First-principles data

r2SCAN+rVV10 predicts that a free-standing (010) film of 6 cation layers cut from monoclinic (P21/c) Hf0.5Zr0.5O2 (Hf and Zr in alternate planes, with 2 × (O replaced by 2 F) on each face per 27 Å² cell) (remark: not checked against measurements) has an interlayer separation Δz between cation planes 1 and 2 (plane 1 on the higher-vacuum-level side) of 2.623 Å, an interlayer separation Δz between cation planes 2 and 3 (plane 1 on the higher-vacuum-level side) of 2.605 Å, an interlayer separation Δz between cation planes 3 and 4 (plane 1 on the higher-vacuum-level side) of 2.604 Å, an interlayer separation Δz between cation planes 4 and 5 (plane 1 on the higher-vacuum-level side) of 2.603 Å and an interlayer separation Δz between cation planes 5 and 6 (plane 1 on the higher-vacuum-level side) of 2.616 Å.